When an ordered monolayer of the aminosilane C11H19NSi (O-H* + R-SiMe2(NMe2) → O-SiMe2R* + HNMe2, R = benzyl) on hydroxylated α-quartz SiO2(0001) (9.7 geminal silanols/nm²) is calculated with rev-vdW-DF2 (remark: this kind of calculation missed its lab check), the packing density with the lowest energy per molecule (out of 1.95, 2.44 and 3.25) is 2.44 molecules/nm².